Computed values

otherwise H-terminated Si(001)-(2×1), reaction GeH2* → Ge* + H2(g) (elimination from an adsorbed fragment; the group's H leaves with one of its own H atoms) bridging neighbouring atoms of two dimers in one row (Si and Si), 2.36 nm² cell by transition-state theory on HSE06-D3(BJ)//r²SCAN+rVV10 (remark: not checked against measurements) → log10 of the rate constant of crossing the barrier in s⁻¹ (400 °C) 1.6, log10 of the rate constant of crossing the barrier in s⁻¹ (600 °C) 4.4, log10 of the rate constant of crossing the barrier in s⁻¹ (800 °C) 6.2, log10 of the rate constant of crossing the barrier in s⁻¹ (1000 °C) 7.4
otherwise adsorbate-free Si(001)-(2×1), reaction H* + H* → H2(g) (recombinative desorption) at facing atoms of two dimer rows (Ge-H and Ge-H), 2.36 nm² cell by transition-state theory on HSE06-D3(BJ)//r²SCAN+rVV10 (remark: r2SCAN+rVV10 missed its lab check on barriers; a bare dimer is flat rather than buckled in some state; a state with two lone dangling bonds may have a lower, spin-polarized form) → log10 of the rate constant of crossing the barrier in s⁻¹ (400 °C) -0.9, log10 of the rate constant of crossing the barrier in s⁻¹ (600 °C) 2.4, log10 of the rate constant of crossing the barrier in s⁻¹ (800 °C) 4.5, log10 of the rate constant of crossing the barrier in s⁻¹ (1000 °C) 6.0
amorphous SiO2 with 4.1 OH/nm², reaction OH* + CF3COOH → O2CCF3* + H2O (surface group's replacement), 1.45 nm² cell by transition-state theory on r²SCAN+rVV10 (remark: not checked against measurements; one patch of a glass that a learned potential made) → log10 of the rate constant of crossing the barrier in s⁻¹ (from the adsorbed state, 400 °C) 3.3